Q: What does PET-OMAD-S (machine-learned potential) give for PdCuAl2 in No. 123?
A: The c44 is 82.28 GPa, the Poisson's ratio (Voigt–Reuss–Hill average) is 0.371, the longitudinal wave velocity of the polycrystalline aggregate is 5.218 km s⁻¹, the vt (polycrystal) is 2.360 km s⁻¹ and the Debye temperature ΘD from the average sound velocity is 332.5 K.